First-principles data

Task: estimate the MS0 result for La4SbP2Te in P2/m, No. 10.
Answer: V/N 30.7 Å³/atom

Task: estimate the PBEsol result for Na2InBiI6 in R3, No. 146 (+1% biaxial strain in the (0001) plane).
Answer: V/N 40.7 Å³/atom